First-principles data

Formula	System	Method	Remark	Binding energy (positive if bound) relative to interstitial H 4.3 Å into the β-Ga2O3 (Fermi level at the VBM of β-Ga2O3) [eV]
an O vacancy with added H near the interface of amorphous Al2O3 on β-Ga2O3(-201)	1.1 Å into the β-Ga2O3 from interface 1	DFT-r2SCAN	one site in one model; the passivant doesn't stay bonded at the defect; its depth differs with its charge; not checked against measurements	0.14